Simulation summary

monoclinic HfO2, pair made of interstitial F and Nb incorporated on the Hf sublattice, charge 0, atom: F with 3 Hf at 2.14 to 2.46 Å and 6 O at 2.26 to 2.57 Å, part of the defect
functional: HSE06 ΔSCF on r²SCAN geometries
remark: such values missed their lab check, which had only other elements
core-level F 1s binding-energy shift (relative to F on O's site at charge +1): -2.07 eV

hexagonal GaN, pair made of In incorporated on the Ga sublattice and F incorporated on the N sublattice, charge 0, atom: F with 3 Ga at 1.93 to 2.27 Å and 1 N at 2.50 Å, part of the defect
functional: PBEsol ΔSCF on r²SCAN geometries
remark: such values missed their lab check, which had only other elements
core-level F 1s binding-energy shift (relative to F on N's site at charge +2): -1.82 eV

Si(100)-(2×1) with two F atoms per dimer, one at each end, F atom (in C5H2F6O2; bonded to C; F-C 1.34 Å; one of 3 alike) of reacted hexafluoroacetylacetone (enol) (inserted into a surface Si-Si bond), coverage 0.85 per nm²
functional: PBEsol ΔSCF on r²SCAN+rVV10 geometries
remark: not checked against measurements; other products may be lower
core-level F 1s binding-energy shift (relative to F bonded to C in gaseous Hhfac, F-C 1.35 Å): -1.31 eV

bare (111)-oriented rhodium surface, F atom (in F4W; bonded to W; one of 4 alike) of the adsorbed product of the step WF5* → WF4* + F* (earlier: WF6 dissociates at its bond to F), coverage 1.01 per nm²
functional: PBEsol ΔSCF on r²SCAN+rVV10 geometries
remark: not checked against measurements; the product may have lower forms
core-level F 1s binding-energy shift (relative to F bonded to W in gaseous WF6, after adding the adsorbate-free surface's work function): -3.49 eV

amorphous Al2O3 with 7.2 F per nm², F atom (in CF; bonded to C) of reacted CF2 (split into CF (on Al and O) and F (on Al)), coverage 0.90 per nm²
functional: r²SCAN ΔSCF on r²SCAN+rVV10 geometries
remark: not checked against measurements; one small patch, and a learned potential made the glass; the surface is metastable, as it has a lower form; other products may be lower
core-level F 1s binding-energy shift (relative to F bonded to C in gaseous CF2): -1.59 eV
initial-state part of the F 1s shift (relative to F bonded to C in gaseous CF2): 0.08 eV
final-state (screening) part of the F 1s shift (relative to F bonded to C in gaseous CF2): -1.67 eV

bare GaAs(110), F atom (bonded to As of the surface) of reacted ClF3 (split into Cl (on As), F (on As) and 2 × F (on Ga)), coverage 0.74 per nm²
functional: PBEsol ΔSCF on r²SCAN+rVV10 geometries
remark: not checked against measurements; other products may be lower
core-level F 1s binding-energy shift (relative to F bonded to Cl in gaseous ClF3, a mean over 3 such atoms): -3.95 eV